Simulation summary

AM05 predicts that CdGeZn2O4 (P2/m) has a hole mass (harmonic mean over directions) of 0.651 m_e.
PET-MAD-S 1.6 (machine-learned potential) predicts that tetragonal ZnAg3Y4 (P4/mmm) (ε_biax = -2% in the (001) plane) has a volume of 23 Å³/atom.
r²SCAN predicts that tetragonal Ga2AgTa (P4/mmm) has a volume of 16 Å³/atom.
r²SCAN predicts that monoclinic Sn3Hg3Se4Te2 (C2/m) has a density of states within about 0.4 eV of the Fermi level of 0.269 states/eV per atom.
GGA-PBEsol gives tetragonal PtRu (P4/mmm) (shear strain of +2.25% between the [001] and [100] directions) a lowest optical phonon at the zone centre (negative if imaginary) of 159.4 cm⁻¹.
N12 gives trigonal PtSrTeO6 (P312) a bulk modulus of 105 GPa.
r²SCAN gives monoclinic Ni4CuCo3 (Cm) a lattice constant a of 16.23 Å, a lattice constant b of 2.448 Å, a lattice constant c of 4.345 Å, a density of 9.194 g/cm³, a mean distance to the nearest neighbour of 2.430 Å and a β of the conventional cell of 96.16 °.
HSE06+D3(BJ) predicts that orthorhombic C10H6P4O4 (Fmmm) has a calculated smallest direct gap of 0.650 eV and a hole mass (harmonic mean over directions) of 0.253 m_e.
LAK gives cubic PdPtSi (F-43m) (remark: doubtful: it includes the strain energy of another functional's geometry) an energy of formation of -0.6 eV/atom.
PET-OMat-S (machine-learned potential) predicts that orthorhombic ZnPt6Nb (Amm2) has a bulk modulus of 213 GPa.
HSE06 predicts that tetragonal Bi2O2Te (I4/mmm) (shear strain of +4.5% between the [100] and [001] directions) has a mean distance to the nearest neighbour of 2.506 Å, a shortest distance from Te to its first shell of neighbours of 3.330 Å and a longest distance from Te to its first shell of neighbours of 4.400 Å.
LDA gives tetragonal SbSO (I4/mmm) (at a pressure of 4 GPa) a density of states within about 0.2 eV of the Fermi level of 0.116 states/eV per atom.
HSE06 gives monoclinic ordered Sn0.5Ge0.5P2Te4 (C2/m) a calculated band gap of 0.3 eV.
r²SCAN gives orthorhombic NiCo2Fe8Mn (Pmm2) (in the unit cell of MnFe8Pt2Ni) a net moment of 2.5 μB/atom.
HSE06+D3 gives uzonite (As4S5) a calculated smallest direct gap of 2.978 eV.
rSCAN predicts that cubic CdSe (Fm-3m) (remark: doubtful: the average over energy may be far from the value at the Fermi level itself, and can even change the other way) has a density of states within about 0.2 eV of the Fermi level of 0.184 states/eV per atom.